Computed values

bismuth iridate pyrochlore
functional: r²SCAN
N(EF) with SOC: 0.34 per eV per atom

VTa2Te6 [C2/m, No. 12]
functional: r²SCAN+rVV10
N(EF) with SOC: 0.22 per eV per atom

InGeTe [R-3m, No. 166]
functional: r²SCAN+rVV10
N(EF) with SOC: 0.014 per eV per atom

Hg4MgTe5 [I-4m2, No. 119]
functional: r²SCAN+rVV10
N(EF) with SOC: 0.01 per eV per atom

CdHgTe2 [R3m, No. 160]
functional: r²SCAN+rVV10
N(EF) with SOC: 0.008 per eV per atom

InBiO2 [P6_3/mmc, No. 194]
functional: r²SCAN
N(EF) with SOC: 0.16 per eV per atom

SbS2O8 [P-3m1, No. 164]
functional: r²SCAN+rVV10
N(EF) with SOC: 0.18 per eV per atom

Ti2TeS3 [Pm, No. 6]
functional: r²SCAN+rVV10
N(EF) with SOC: 0.24 per eV per atom

FeCoTe4 [P2/m, No. 10]
functional: r²SCAN+rVV10
N(EF) with SOC: 0.38 per eV per atom

Bi4InS7 [Cm]
functional: r²SCAN+rVV10
N(EF) with SOC: 0.38 per eV per atom

IrFeSr2 [R3m, No. 160]
functional: r²SCAN+rVV10
N(EF) with SOC: 0.57 per eV per atom

rocksalt tin arsenide
functional: r²SCAN
N(EF) with SOC: 0.31 per eV per atom

GeSb3 [R-3m, No. 166]
functional: r²SCAN+rVV10
N(EF) with SOC: 0.35 per eV per atom

PtRuCoNb [Pmmm, No. 47]
functional: r²SCAN
N(EF) with SOC: 0.50 per eV per atom
cohesion energy calculated with SO coupling: 5.94 eV atom⁻¹

Pa2CCl2 [R-3m, No. 166]
functional: r²SCAN+rVV10
N(EF) with SOC: 0.42 per eV per atom

Sn2NaAs2 [R-3m, No. 166]
functional: r²SCAN+rVV10
N(EF) with SOC: 0.31 per eV per atom

CrTeI [Pmmn, No. 59]
functional: r²SCAN+rVV10
N(EF) with SOC: 0.20 per eV per atom

Hg2TeS [P-4m2, No. 115]
functional: r²SCAN+rVV10
N(EF) with SOC: 0.00 per eV per atom

Ir2CaBaSi2 [P4mm, No. 99]
functional: r²SCAN+rVV10
N(EF) with SOC: 0.46 per eV per atom

Au3Zr [Pmmn, No. 59]
functional: r²SCAN
N(EF) with SOC: 0.48 per eV per atom

NbWTe4 [Cm]
functional: r²SCAN+rVV10
N(EF) with SOC: 0.38 per eV per atom

Ta2Ti4C5 [C2/m, No. 12]
functional: r²SCAN
N(EF) with SOC: 0.32 per eV per atom
cohesion energy calculated with SO coupling: 7.48 eV atom⁻¹

Pd2CoTe6 [C2/m, No. 12]
functional: r²SCAN+rVV10
N(EF) with SOC: 0.34 per eV per atom

Ba2Ir3O9 [I23]
functional: r²SCAN
N(EF) with SOC: 0.49 per eV per atom

CdI2-type titanium ditelluride
functional: r²SCAN+rVV10
N(EF) with SOC: 0.44 per eV per atom

Ga4Au2YCa [Amm2, No. 38]
functional: r²SCAN
N(EF) with SOC: 0.22 per eV per atom

IrSr3Ba [Cmc2_1, No. 36]
functional: r²SCAN+rVV10
N(EF) with SOC: 0.56 per eV per atom

rocksalt protactinium nitride
functional: r²SCAN
N(EF) with SOC: 0.56 per eV per atom

SnAg2Se3 [Imm2, No. 44]
functional: r²SCAN+rVV10
N(EF) with SOC: 0.03 per eV per atom

Pb4Ba5SbO15 [C2/m, No. 12]
functional: r²SCAN
N(EF) with SOC: 0.05 per eV per atom